Computed values

Crystal & Symmetry & Case & Functional & Result \\
\hline
VMo2PtSe8 & P2/m & - & BEEF-vdW & magnetic moment 0.10 μB per atom \\
MoAs2 & Cmc21 & at 12 GPa & DFT-r2SCAN & density of states within about 0.2 eV of the Fermi level 0.155 states/eV per atom \\